A-lanthanum oxide, Cr at the La position, spin-polarized, total moment 2 μB at charge state +1 and 3 μB at charge state 0 | DD-r2SCAN (remark: from an extrapolated curve; such barriers missed their lab check, and real ones can be far lower) | classical electron capture barrier at charge +1 from the configuration coordinate diagram 0.24 eV